DFT results

Task: estimate the r²SCAN result for a dilute Si dopant in orthorhombic B6 Nb5 (space group Cmmm, orthorhombic).
Answer: enthalpy of solution of Si substituting for B 0.67 eV, enthalpy of solution of Si substituting for B at the solubility limit 1.10 eV and Si_B defect relaxation volume ΔV_rel 7.8 Å³